First-principles data

Q: What does hybrid DFT (HSE06) give for monoclinic Sr5CaSeTe5 (space group Cm)?
A: The energy of mixing from Sr6SeTe5 and Ca6SeTe5 in the C2/m structure is 6.369 meV/atom.

Q: What does revPBE0 give for monoclinic Sr2Ca4SeTe5 (space group C2/m) (remark: doubtful: it includes the strain energy of another functional's geometry)?
A: The energy of mixing from Sr6SeTe5 and Ca6SeTe5 in the C2/m structure is 8.413 meV/atom.